Calculated properties

r2SCAN meta-GGA run on cobalt chloride, 2D slab, +1.5% uniaxial strain along a shortest lattice vector, other dimensions held finished: largest atomic spin magnetic moment = 2.632 μ_B, strain energy Es = 0.827 meV per atom, uniaxial stress (tension positive) = 0.629 N/m
r2SCAN meta-GGA run on tetragonal LuCoF6 (P42/mcm, No. 132) finished: largest atomic spin magnetic moment = 3.260 μ_B
r2SCAN meta-GGA run on monoclinic CaCoF5 (C2/c, No. 15) finished: largest atomic spin magnetic moment = 3.230 μ_B
PBE+U run on orthorhombic Mn2Cu3ZnF12 (Cmmm, No. 65) finished: largest atomic spin magnetic moment = 4.680 μ_B